First-principles data

crystal	space group	system	functional	remark	result
bare TiN(100) slab	-	MoO2Cl2 adsorbed on a full inhibitor layer of thiophene (bound by thiophene → C4H3S* + ½ H2; 3.9 per nm²), less one molecule per cell,, lateral cell area: 1.78 nm²	transition-state theory on rev-vdW-DF2//r²SCAN+rVV10	not checked against measurements; its electronic state is in doubt; with estimated vibrations	Arrhenius activation energy of molecular desorption at 400 °C 3.62 eV; log10 of the molecular desorption rate constant in s⁻¹ at 250 °C -15.7; log10 of the molecular desorption rate constant in s⁻¹ at 400 °C -8.0; log10 of the molecular desorption rate constant in s⁻¹ at 550 °C -3.0
90° H-T (head-to-tail) DW with wall plane (011) in Hf<sub>0.75</sub>Zr<sub>0.25</sub>O<sub>2</sub> (Pca2_1, No. 29)	-	a twin that exchanges b and c, by the operation (a,c,-b), cations ordered with one Zr in each 12-atom cell	r²SCAN+rVV10	not checked against measurements	polarization change across the domain wall, O staying in its cation tetrahedron 76.6 μC/cm2; normal expansion at the domain wall, δ<sub>⊥</sub> 8 pm
a free-standing (111) film of 5 cation layers cut from polar orthorhombic (Pca21) HfO2	-	polar axis c, with 6 H2O taken up on each face per 45 Å² cell	r²SCAN+rVV10	not checked against measurements; some molecules are loosely bound and turn easily; sensitive to the arrangement of H; the k-mesh can miss a band edge	E<sub>ea</sub> relative to the bulk conduction-band edge (positively polarised face) -0.06 eV; electron affinity of the P− face measured from the bulk E<sub>C</sub> 2.98 eV
amorphous phase of In-Ga-Zn-O with 1:3:6 cation stoichiometry	-	O atom (neighbours Ga at 1.90 Å (which has 3 O), Ga at 1.90 Å (4 O), Zn at 2.01 Å (4 O); 2.37 Å from the defect) at an O vacancy (charge 0; the missing O was bonded to 1 Ga and 3 Zn; nearest metals Zn at 2.1 Å, Zn at 2.1 Å, Zn at 2.5 Å, Ga at 2.6 Å and Ga at 3.1 Å), broadening = 1 eV, energy calibrated to expt. ZnO peak	LAK with a full core hole on r²SCAN geometries	such values missed their lab check; a learned potential made the glass	oxygen K-edge photoabsorption onset (defined by σ reaching 0.25 Mb) 532.28 eV; O K-edge absorption centroid position in the 528–548 eV window 538.42 eV; energy of the 1st of 3 peaks in the oxygen K-edge X-ray absorption spectrum 535.2 eV; photon energy of O K-edge absorption peak 2 of 3 541.6 eV; energy of the 3rd of 3 peaks in the O K-edge XAS spectrum 544.0 eV
a free-standing (100) film of 6 cation layers cut from monoclinic (P21/c) ZrO2	-	with 1 HCl taken up on each face per 28 Å² cell	HSE06 on r²SCAN+rVV10 geometries	this method missed its lab check; sensitive to the arrangement of H; the k-mesh can miss a band edge	mean bulk-based ionization potential (IP) of the top and bottom surfaces 9.48 eV
amorphous In-Ga-Zn oxide (In:Ga:Zn = 2:3:1)	-	Ga atom (neighbours O at 1.79, 1.87 and 1.87 Å; H at 1.60 Å; nearest metal In at 3.04 Å; 1.6 Å from the defect) at an O vacancy holding one H (charge +1; as H on metal; the missing O was bonded to 2 In and 1 Ga; nearest metals Ga at 1.7 Å, In at 2.1 Å, In at 3.3 Å, In at 3.5 Å and Ga at 3.6 Å)	r²SCAN ΔSCF	not checked against measurements; a learned potential made the glass; without the cell's charged background, about 0.2 eV higher per unit of positive charge	Ga 2p binding energy relative to the average for gallium in the defect-free film 0.22 eV
tellurobismuthite (Bi<sub>2</sub>Te<sub>3</sub>)	-	Cr interstitial	r²SCAN+rVV10 with HSE06 band edges	a lower state may be missing; this method missed its lab check on levels	no-phonon line energy for hole trapping by the defect in charge state +1 0.43 eV; Franck–Condon shift for hole capture at charge +1 0.11 eV; full width at half maximum of the emission band at 300 K for hole capture at charge +1 0.18 eV
transition structure for formation of PtHCl(CO)2 and SiCl(CH3)3 via gas-phase ligand exchange of PtCl2(CO)2 with SiH(CH3)3	-	singlet pathway	ωB97X-D3(BJ)	-	imaginary frequency ν‡ (absolute value) 82 cm⁻¹; r(Pt–Si) for the extra bond linking the two reactants 2.88 Å; Mayer bond order of the extra platinum–silicon bond connecting the two reactant fragments 0.19; Σq_Hirshfeld (atoms of reactant 1) -0.13 e
α-quartz SiO<sub>2</sub>	P3<sub>2</sub>21	substitutional As on the Si site next to substitutional Sn on the Si site, charge +1, atom: As with 4 O at 1.67 to 1.69 Å, part of the defect	HSE06 ΔSCF on r²SCAN geometries	such values missed their lab check	ΔE<sub>B</sub>(As 3d) relative to As_Si (q = +1) -0.31 eV
SrRuO<sub>3</sub>/t-BaTiO<sub>3</sub> (P4mm)/SrRuO<sub>3</sub> (001) junction with SrO-terminated electrodes at zero bias (short circuit)	-	9 cation planes thick, ending in TiO2, cubic perovskite SrRuO3 strained to fit the film, abrupt single-domain model, polarity named as it started, planes counted from the interface that the polarization points away from	r²SCAN+rVV10	not checked against measurements; the film lost most of its polarization as it relaxed	mean QTAIM charge of the cations in cation plane 1 2.30 e; mean QTAIM charge of the cations in cation plane 2 1.56 e; mean QTAIM charge of the cations in cation plane 3 2.31 e; mean QTAIM charge of the cations in cation plane 4 1.56 e; mean QTAIM charge of the cations in cation plane 5 2.31 e; mean QTAIM charge of the cations in cation plane 6 1.56 e
Si vacancy near the interface of pseudomorphic Si<sub>0.75</sub>Ge<sub>0.25</sub> on Si(001)	-	d = 0.7 Å into Si from interface 1, 4 bonded Si neighbours	HISS	one site in one model; shallow levels aren't counted; a nearby site is lower; a lower state of another sort isn't counted	thermodynamically stable charge state for E<sub>F</sub> at the Si<sub>0.75</sub>Ge<sub>0.25</sub> valence band maximum 1 e; stable charge state for the Fermi level at the Si<sub>0.75</sub>Ge<sub>0.25</sub> conduction band minimum -2 e
zinc-blende InP	F-43m	missing In atom, charge -2, spin 1/2, about C3v symmetry, nucleus: In with 4 P at 2.56 Å, 4.79 Å from the atom with the most spin, mean of 3 alike	PBEsol on HSE06 geometries	-	spin density integrated over the atom's Voronoi cell -0.001 electrons
Si<sub>36</sub>N<sub>22</sub>C<sub>28</sub>H<sub>54</sub> model of a-SiCN:H at 39 at% H	-	reaction Si-C + HCl → Si-Cl + H-C of one molecule with one Si-C bond, at one 1.89 Å bond picked for a low transition state and for a low product, with the attacked Si bonded to 1 H, 1 N and 2 C, and the leaving C to 1 H and 3 Si at angles of 90°, 110° and 146° to the bond	PBE0-D3(BJ) on r²SCAN+rVV10 geometries	the glass is a bond-switching model; the highest of 2 saddles	theoretical supercell bandgap at the Γ point in the transition state 4.24 eV
gaseous YI3	-	name: yttrium triiodide	ωB97M-V without VV10//ωB97X-D3(BJ)	-	net dipole moment 0.02 D
clean W(110)	-	reaction AlCl3 → AlCl2* + Cl* at a full inhibitor layer of aniline (bound by aniline → C6H6N* + ½ H2; 2.0 per nm²), less one molecule per cell,, 1.48 nm² supercell, gas pressure 10 Pa	transition-state theory on optB88-vdW//r²SCAN+rVV10	not checked against measurements; the product can fall back, so it assumes a further step that takes 1 s; with estimated vibrations	log10 of the net rate per site in s⁻¹ at 150 °C, ignoring competing reactions 2.3; log10 of the net rate per site in s⁻¹ at 250 °C, ignoring competing reactions 1.9; log10 of the net rate per site in s⁻¹ at 350 °C, ignoring competing reactions 1.6
SiO2 on Si0.75Ge0.25(001) strained to Si	-	Si atom (bonded to 3 O at 1.58 to 1.63 Å and 1 F at 1.59 Å; bonded to the added F; 4.4 Å into the amorphous SiO2 from the interface) at an O vacancy with added F (charge -1; 3.8 Å into the amorphous SiO2 from the interface) in a stack	DFT-HSE06	one small model of the interface; the alloy is an ordered stand-in	IAO partial charge on Si in the ground state 1.89 e
N(CH<sub>3</sub>)<sub>2</sub>_ad → CH<sub>3</sub>NCH<sub>2</sub>_ad + H_ad on PtSi (011) (Si-terminated, axes b < a < c)	-	-	RPBE//rev-vdW-DF2	not checked against measurements	reaction energy for separately adsorbed reactants and products 0.00 eV
N<sub>2</sub>O(ads) → N<sub>2</sub>(ads) + O(ads) on the Rh(111) surface	-	-	RPBE//rev-vdW-DF2	-	saddle-point energy with respect to the gaseous reactant 0.39 eV
Mo(NH)F adsorbed on the Mo/N-terminated (001) surface of β-Mo<sub>2</sub>N	-	-	optB88-vdW//rev-vdW-DF2	the same calculation in rev-vdW-DF2 missed its lab check	formation energy referenced to solid Mo and gas-phase HF, NH<sub>3</sub> and H<sub>2</sub> -1.63 eV
β-Si3N4	P63/m	Zn on Si's site, charge 0, spin 1, about Cs symmetry, nucleus: Si with 4 N at 1.72 to 1.73 Å, 4.1 Å from the atom with the most spin, mean of 2 alike	PBEsol on HSE06 geometries	-	spin density integrated over the atom's Voronoi cell 0.000 electrons
the aqueous cleavage of the Si-O bond of Si(OH)3-OSiH3 (a cluster model of SiO2) by HF with HCl	-	3 further explicit waters, etchant at 1 mol/L, its parts already together, associative path	r²SCAN-D4/SMD//B3LYP-D4	this method missed its lab check	Gibbs free energy of activation ΔG‡ at 25 °C for the greatest climb from the reactants or any previously reached minimum 54.0 kJ/mol; log10 k (Eyring, per bond, k in s⁻¹, 25 °C, 1 M preassociated etchant) 3.3
AlMe3 adsorbed on Si(100)-(2×1), with one NH2 and one H on each dimer, and every NH2 on the same side of the row	-	coverage 0.85 per nm², intact	rev-vdW-DF2//r²SCAN+rVV10	not checked against measurements; counts from the monomer, though the vapour can be largely dimers	adsorption energy, defined as E(adsorbate/surface) − E(surface) − E(free adsorbate) -1.22 eV
zinc-blende CdS	F-43m	interstitial F	DFT-HSE06	a lower state may be missing; this method missed its lab check	highest stable charge state 1 e; lowest charge state that is stable -1 e
non-crystalline InGaZnO<sub>4</sub>	-	O atom (bonded to 1 In, 1 Ga and 2 Zn; 3.78 Å from the defect) at an O vacancy (charge +2; the missing O was bonded to 1 In, 1 Ga and 2 Zn; nearest metals Ga at 2.0 Å, Zn at 2.1 Å, Zn at 2.2 Å, In at 2.4 Å and Ga at 3.5 Å)	HSE06 on r²SCAN geometries	such values missed their lab check; a learned potential made the glass; the sign means little, as η is near 1	nuclear quadrupole coupling constant C_Q of ¹⁷O -2.34 MHz